Calculated properties

VNbSSe$_{3}$ in P3m1 / rev-vdW-DF2 / magnetization M 0.07 Bohr magnetons per atom
VNbO$_{5}$ in Cc / DFT-PBEsol / atomic volume 11.2 Å³ per atom
Ga$_{3}$Al$_{3}$Pd$_{4}$ in Pc / DFT-r2SCAN / mass per unit volume 7.426 g/cm³ / average nearest-neighbor distance 2.525 angstrom / unit-cell edge length a 5.202 angstrom / unit-cell edge length b 8.436 angstrom / lattice constant c 7.295 angstrom / angle β between the conventional lattice vectors a and c 90.04 °
calcite-type MnCO3, -1% strain applied along the [0001] axis / DFT (LDA) / largest local magnetic moment (spin contribution) 4.501 μB [lab value: unstrained MnCO3 (calcite, R-3c): ordered moment = 5 μB (for Mn)]